Computed values

compound; system; theory; remark; computed host band gap change from the same number of free electrons alone (jellium countercharge, no dopant atoms) [eV]; optical effective mass of the undoped host with the same number of electrons added in a jellium background [m_0]; unscreened Drude plasma energy with the dopants replaced by jellium at the same free-electron density [eV]
bulk BAs (F-43m) in which 1.56% of the arsenic sites are occupied by selenium (impurity density 5.7×10²⁰ cm⁻³); non-SOC calculation, ordered array of neutral impurities, host at its undoped r2SCAN lattice constants; LAK on r2SCAN geometries; the same calculation in HSE06 missed its lab check; -0.004; 0.335; 1.53